1. Cu16BeGa6ZrB8S32 (P-4): r²SCANh net magnetic moment 0.00 μB per atom
2. tetragonal ordered CdSn0.5Ge0.5As2 (#82): r²SCAN+rVV10 density 5.62 g/cm³, energy above competing phases 3 meV/atom, cohesive energy 2.96 eV/atom
3. orthorhombic Cd2ZnSe3 (#44): r²SCAN+rVV10 formation energy -0.75 eV per atom
4. cubic YHfIr2 (#225): r²SCAN net magnetic moment 0.00 μB per atom